DFT results

crystal	symmetry	theory	result	observed
Rb3HoB2O6	P-3m1	r2SCAN	electron effective mass m* 0.55 m0	-
LaSnSb2	P4/mmm	r²SCAN+rVV10	D(E_F) with spin-orbit interaction 0.58 per eV per atom	-
Ru2Y3Ca	P4/mmm	r2SCAN	ħω_p (intraband, unscreened) 3.85 eV; minimum unscreened plasma energy over polarizations 3.43 eV; ħω of the lowest plasmon 11.35 eV; quasi-static Q_LSPR (−ε_1/ε_2) at 633 nm 0.30; total solar absorptance of an opaque surface 44 %; fraction of daylight transmitted by a 10-nm-thick film 37 %	-
MnW5Nb6	Immm	r2SCAN	magnitude of the spin contribution to the manganese magnetic moment in the presence of SOC 3.08 Bohr magnetons	-
MnNiSe2	P4/mmm	r²SCAN+rVV10	total solar absorptance of an opaque surface 60 %; fraction of daylight transmitted by a 10-nm-thick film 32 %; average interband dielectric loss factor ε″ over the 800–2500 nm band 7.0	-
Ir4Ni	I4/m	r2SCAN	μ_0M 0.21 T; P(E_F) -23 %	-
Mo2VTi	P4/mmm	r2SCAN	theoretical E_gap 0.0 eV	-
PtTe	Cmcm	HSE06	theoretical E_gap 0.0 eV	PtTe (orthorhombic): band gap 0 eV (a metal, no gap)